DFT results

Calculations on CH3O-covered Al/Ni-terminated NiAl(110) (surface cell area 0.94 nm²) with optB88-vdW//rev-vdW-DF2 (remark: not checked against measurements) yield a mean formation energy per adsorbate (1.1 per nm², against CH4(g), H2O(g) and H2(g)) of 0.08 eV, a mean formation energy per adsorbate (3.2 per nm², against CH4(g), H2O(g) and H2(g)) of 0.03 eV, a mean formation energy per adsorbate (4.3 per nm², against CH4(g), H2O(g) and H2(g)) of 0.00 eV, a mean formation energy per adsorbate (5.3 per nm², against CH4(g), H2O(g) and H2(g)) of 0.04 eV, a mean formation energy per adsorbate (6.4 per nm², against CH4(g), H2O(g) and H2(g)) of 0.05 eV and a mean formation energy per adsorbate (7.5 per nm², against CH4(g), H2O(g) and H2(g)) of 0.08 eV.

With DD-r²SCAN, we obtain for Va(N) in sinoite (Si2N2O) (lowest formation energy configuration for each q) (remark: the same atoms are lower as another defect; not checked against measurements) a relaxation volume (charge 0) of -3.7 Å³.

Calculations on Cl substituting for Sc at the Σ5 (210)[001] symmetric tilt grain boundary in L12 Al3Sc (one solute atom per 1.12 nm²) with PBEsol (remark: not checked against measurements) yield a Rice-Wang change in the work of separation per solute atom (negative if embrittling) (solute left where the cleavage finds it) of -2.11 eV.

With transition-state theory on r²SCAN+rVV10, we obtain for the reaction [C2H5O]* + Ru(dmbd)(CO)3 → [C2H5O]Ru(dmbd)(CO)2* + CO (Ru(dmbd)(CO)3 = tricarbonyl(2,3-dimethylbutadiene)ruthenium) at a full inhibitor layer of ethanol (bound by EtOH → C2H5O* + ½ H2; 6.7 per nm²), less one molecule per cell, on clean TiN (100) facet (at a gas pressure of 10 Pa, in a 1.78 nm² simulation cell) (remark: not checked against measurements; a higher saddle may lie on the way; an unconfirmed saddle; its electronic state is in doubt; with estimated vibrations) a log10 of the prefactor of the reaction from the adsorbed state in s⁻¹ (250 °C) of 11.1 and a log10 of the rate constant of the reaction from the adsorbed state in s⁻¹ (250 °C) of -13.5.

With transition-state theory on ωB97M-V//r²SCAN+rVV10, we obtain for the reaction O-H* + O-Hf(NEtMe)3* → (O)2Hf(NEtMe)2* + HNEtMe (later ligand exchange; following O-H* + Hf(NEtMe)4 → O-Hf(NEtMe)3* + HNEtMe; the grafted Hf is bonded to two O and one OH of the surface) on hydroxylated m-HfO2(001) (7.6 bridging OH nm⁻²) (1.06 nm² surface cell) (remark: r2SCAN+rVV10 missed its lab check on barriers) a log10 of the rate constant of crossing the barrier in s⁻¹ (100 °C) of 5.7, a log10 of the rate constant of crossing the barrier in s⁻¹ (200 °C) of 7.2, a log10 of the rate constant of crossing the barrier in s⁻¹ (300 °C) of 8.2 and a log10 of the rate constant of crossing the barrier in s⁻¹ (400 °C) of 8.9.

With ωB97M-V//ωB97X-D3(BJ), we obtain for the SiH3CH2 + H2O abstraction channel of the gas-phase SiH3CH3 + OH reaction (remark: this method missed its lab check on activation energies) an activation enthalpy at 298 K (from separated reactants, doublet path) of 5.3 kJ/mol.

Calculations on the gas-phase reaction RuBr4 → RuBr3 + Br with a collision-limit estimate on PBE0-D3(BJ) (remark: not checked against measurements) yield a log10 of an upper bound on the high-pressure rate constant in s⁻¹ (200 °C) of -3.6, a log10 of an upper bound on the high-pressure rate constant in s⁻¹ (300 °C) of 0.3 and a log10 of an upper bound on the high-pressure rate constant in s⁻¹ (400 °C) of 2.9.

Calculations on the band of the symmetric Hf-Cl stretch of Cl bonded to Hf (one mode per cell) at the reacting site after the step Si-H* + HfCl4 → Si-HfCl3* + HCl on Si(100)-(2×1):H with one H bonded to each Si of every dimer (cell area 1.2 nm²) with PBEsol (remark: not checked against measurements; the product may have lower forms; rough, from few k-points) yield an infrared intensity (per cell, summed over both in-plane directions) of 2.1 km/mol.

Calculations on the Va(Mo)–Ag(Mo) complex in body-centered cubic Mo (in the most stable geometry along its diffusion pathway) with PBEsol (remark: this method missed its lab check) yield a lowest principal value of the elastic dipole (positive if it expands the crystal) of -11.9 eV, a middle principal value of the elastic dipole (positive if it expands the crystal) of -7.7 eV and a highest principal value of the elastic dipole (positive if it expands the crystal) of -7.7 eV.

Calculations on the reaction Ru(EtCp)(dmpd)* + O* → Ru(cyclo[C(CH2CH3)CCHCHCH])(dmpd)* + OH* on Ru(10-15) (dmpd: 2,4-dimethylpentadienyl) with rev-vdW-DF2 (remark: this method puts whole depositions too far uphill) yield a reaction energy (each species adsorbed separately) of -1.21 eV.

With PBEsol, we obtain for the band of the Si-N stretch of NH2 bonded to Hf and Si (mixed with the motion of the slab's own bonds; 2 modes per cell) at the reacting site after the step N-H* + HfCl4 → N-HfCl3* + HCl on (101) facet of SiO2 (α-cristobalite) terminated by NH2 at an areal density of 4.9 nm⁻² (cell area 1.6 nm²) (remark: not checked against measurements; one of several forms of this termination; the product may have lower forms) an infrared intensity (per cell, field normal to the surface) of 66 km/mol.

With ωB97M-V/SMD//B3LYP-D4, we obtain for the aqueous cleavage of the Sn-O bond of Sn(OH)3-OZn(OH)(H2O)2 (a cluster model of an oxide of In, Ga, Zn or Sn, such as IGZO or ITO) by OH⁻ (1 M etchant, +3 explicit H2O, hydrolytic cleavage) (remark: this method missed its lab check; the metal has fewer neighbors than in many solids, so may react far more easily than its film; the metal may hold too few waters; ωB97M-V's barriers on metals are below measured ones; forms with a further bridge, which can be much lower, were left out) a Gibbs energy barrier at 25 °C (largest rise from the reactants or any minimum reached first) of 55.5 kJ/mol and a log10 of the Eyring rate per bond in s⁻¹ (25 °C, 1 mol/L of etchant) of 3.1.